Simulation summary

DD-r2SCAN gives the point defect Co_Al in AlAs (energetically preferred configuration in each charge state) (remark: not checked against measurements) a relaxation volume (charge 0) of -2.2 Å³, a slope of the formation energy with tensile biaxial strain in the (001) plane (charge 0) of 11 meV/%, a slope of the formation energy with tensile strain under uniaxial stress along [110] (charge 0, minimum over orientations) of -16 meV/% and a slope of the formation energy with tensile strain under uniaxial stress along [110] (charge 0, maximum over orientations) of 27 meV/%.

r²SCAN predicts that the point defect Ir_i in hexagonal Al3Ir in P6_3/mmc (remark: the lattice has imaginary phonons in one or more functionals; a host atom left its site as it relaxed; may depend on the cell's size) has a relaxation volume (192-site supercell) of 8.0 Å³ and a distance from the defect atom to the nearest Al atom of 2.43 Å.

r²SCAN predicts that Pd on Ta's site in Ta in Im-3m (remark: the same calculation in PBEsol missed its lab check) has a relaxation volume of -4.0 Å³, a slope of the formation energy with tensile biaxial strain in the (110) plane of 48 meV/% and a slope of the formation energy with tensile strain under uniaxial stress along [100] of 13 meV/%.

HSE06 predicts that the point defect Mo_In in cubic In2O3 (energetically preferred configuration in each charge state) (remark: not checked against measurements) has a relaxation volume (charge +2, Fermi level at the valence band top) of -2.4 Å³ and a relaxation volume (charge +2, Fermi level at the conduction band bottom) of 9.5 Å³.

HSE06 gives the As_Si-V_O complex in α-quartz SiO2 in P3_221 (energetically preferred configuration in each charge state) (remark: not checked against measurements) a relaxation volume (charge -1, Fermi level at the valence band top) of 5.1 Å³, a relaxation volume (charge -1, Fermi level at the conduction band bottom) of -11.7 Å³, a slope of the formation energy with tensile biaxial strain in the (001) plane (charge -1, Fermi level at the valence band top) of -15 meV/%, a slope of the formation energy with tensile strain under uniaxial stress along [100] (charge -1, Fermi level at the valence band top, minimum over orientations) of -41 meV/% and a slope of the formation energy with tensile strain under uniaxial stress along [100] (charge -1, Fermi level at the valence band top, maximum over orientations) of 25 meV/%.

RPBE predicts that Co on Ru's site in B2 RuAl in Pm-3m (remark: not checked against measurements) has a relaxation volume of -3.2 Å³, a local moment on the solute of 0.0 μB, a change in the total moment from the defect of 0.0 μB, a slope of the formation energy with tensile biaxial strain in the (001) plane of 41 meV/% and a slope of the formation energy with tensile strain under uniaxial stress along [100] of 14 meV/%.

HSE06 gives the F_O-Ti_Hf complex in m-HfO2 (energetically preferred configuration in each charge state) (remark: not checked against measurements) a relaxation volume (charge +1, Fermi level at the valence band top) of -4.9 Å³, a relaxation volume (charge +1, Fermi level at the conduction band bottom) of -4.9 Å³, a slope of the formation energy with tensile biaxial strain in the (001) plane (charge +1, Fermi level at the valence band top) of 116 meV/% and a slope of the formation energy with tensile strain under uniaxial stress along [100] (charge +1, Fermi level at the valence band top) of 54 meV/%.

PBEsol predicts that the point defect Ru_i in alpha-Al2O3 (most stable configuration on the diffusion path) (remark: not checked against measurements) has a relaxation volume (charge +2, Fermi level at the valence band top) of 15.4 Å³ and a relaxation volume (charge +2, Fermi level at the conduction band bottom) of 31.8 Å³.